Simulation summary

1. CsHf2Br9 in P2/c, Se substituting for Br (site 2 of 5), 1 in 36: SOGGA calculated maximum bandgap in the neighbourhood of the Fermi energy 1.946 eV, calculated HOMO-LUMO energy gap ΔEHL 0.470 eV